| Compound | Symmetry | Method | Remark | Result |
|---|---|---|---|---|
| PtAl | P3m1 | TPSS | - | density of states within about 0.2 eV of the Fermi level 0.382 states/eV per atom |
| Gd2CuO4 (gadolinium cuprate) | I4/mmm | WC | doubtful | density of states within about 0.2 eV of the Fermi level 0.107 states/eV per atom; spin polarisation near the Fermi level 8.45 % |
| MnFePdNi5 | Amm2 | AM05 | - | density of states within about 0.2 eV of the Fermi level 0.745 states/eV per atom; spin polarisation near the Fermi level -43.27 %; largest spin moment on one atom 3.293 μB |
| Sr2ZrRuO6 | I4/m | DFT (PBE) | - | density of states within about 0.2 eV of the Fermi level 0.272 states/eV per atom; spin polarisation near the Fermi level -98.97 %; largest spin moment on one atom 1.090 μB |